{"formula": "rock-salt ZrC", "sg": "Fm-3m", "case": "-3% biaxial strain in the (110) plane", "xc": "HSE06 hybrid DFT", "lowest zone-center optical phonon frequency (negative if imaginary) [cm-1]": 388.9}
{"formula": "Hg5SSeTe3", "sg": "#160", "case": "[0001] axis strained uniaxially by -2%", "xc": "r2SCAN meta-GGA", "lowest zone-center optical phonon frequency (negative if imaginary) [cm-1]": 11.50}